phonons alone in r2SCAN, at 300 K gives IrReTi2 (Fm-3m) a r2SCAN electron mean free path at 300 K of 47.4 nm.